Calculated properties

Formula  Symmetry  System  Theory  Remark  Result
LiSr₂AuO₄  P4/mmm, #123  (001)-plane biaxial strain: +2%  mBJ  -  average electron effective mass 1.33 mₑ
Li₂HPSe₄  P1, #1  -  PBEsol+D3(BJ)  doubtful: it includes the strain energy of another functional's geometry  E_form -0.44 eV/atom
Sc₂Ge₂O₇  P4₃2₁2, #96  -  DFT-r2SCAN  -  ρ_calc 4.539 g/cm3; average nearest-neighbor distance ⟨d_NN⟩ 1.813 Å; a 6.550 Å; unit-cell edge length c 11.84 Å; ⟨d⟩ from the Sc site to its 7 NNs 2.198 Å
La8Hg2Ag  C2/m  -  DFT-r2SCAN  -  ρ_calc 7.482 g/cm3; average nearest-neighbor distance ⟨d_NN⟩ 3.173 Å; a 19.64 Å; length of lattice vector b 5.337 Å; unit-cell edge length c 7.246 Å; angle β between the conventional lattice vectors a and c 108.7 deg
In₂PAs  P3̄m1, #164  P3̄m1 chemical order, 25% hetero-pairs  SCAN+rVV10  -  N(E) within ~0.4 eV of E_F 0.345 states/eV per atom
TiNb11  Cmmm  -3% uniaxial strain along [100]  DFT-HSE06  -  atomic volume 17.8 Å3/atom
TaSi₃C₄  Amm2, #38  -  GFN1-xTB (tight binding)  -  min. optical phonon freq. at Γ (imag. as negative) 116.3 cm-1
C₆H₁₂AgN₂O₈  P1̄, #2  -  r²SCAN+D3(BJ)  -  N(E) within ~0.4 eV of E_F 0.097 states/eV per atom; polycrystalline shear modulus in the Voigt-Reuss-Hill approximation 7.23 GPa; E_Hill 19.11 GPa; ν (Hill average) 0.322